Calculated properties

compound	space group	theory	remark	net spin moment [μ_B/atom]
CaLaAlO4	I4mm, tetragonal	HSE06 hybrid DFT	-	0.0
Cu3Mo2O8(OH)2	P-1, triclinic	r2SCAN+U	the magnetic order is undecided	0.2
Li2TmPd2	I4/mmm, tetragonal	r2SCAN meta-GGA	4f moments left out	0.0
Mg2HgS3	Fdd2, orthorhombic	r2SCAN meta-GGA	-	0.0